DFT results

HSE06 run on Cu2GeS2Se (space group Imm2, #44), Sb atom occupying a Ge lattice site, on 1 of 5 sublattice sites finished: density of states within about 0.4 eV of the Fermi level = 0.102 states/eV per atom